When Mn(Ga)-Ca(Ga) in wurtzite GaN (P63mc, No. 186) (charge +1, spin 1, about Cs symmetry) is calculated with r2SCAN on HSE06 geometries, the total spin population on the Ca atoms is 0.01 electrons, the total spin population on the Ga atoms is 0.11 electrons, the total spin population on the Mn atoms is 1.91 electrons and the total spin population on the N atoms is -0.02 electrons.

When the point defect Pt(i) in ordered GeSe0.25S0.75 (P-1, No. 2) (an ordered alloy) is calculated with DD-RSH-CAM (remark: a lower state may be missing; spin-orbit coupling matters here, and is left out; less sure for a partly filled d or f shell; this method missed its lab check), the (+2/0) charge transition level above the VBM is 0.44 eV and the (+2/0) charge transition level below the CBM is 1.13 eV.

When the reaction Cl(g) → Cl(surface) on tungsten (110) surface with a half-monolayer (2×1) oxygen overlayer in threefold hollow sites, after adsorption of 7.1 chlorine atoms per square nanometer (1.13 nm² cell) is calculated with RPBE//r2SCAN+rVV10 (remark: r2SCAN+rVV10 missed its lab check; a rebuilt layer, which a real surface needn't reach), the mean ΔE_rxn from zero up to this coverage is -2.59 eV.

We ran r²SCAN on Ga(Si)-Cl(C) in 4H-SiC (P63mc, No. 186) (4H polytype, charge 0, on the Si site with 4 C at 1.89 to 1.90 Å and the C site with 4 Si at 1.88 to 1.90 Å, atom: Cl with 3 Si at 2.21 to 2.58 Å and 1 Ga at 2.35 Å, part of the defect) and found that its Cl Bader charge q (ground state) is -0.86 e.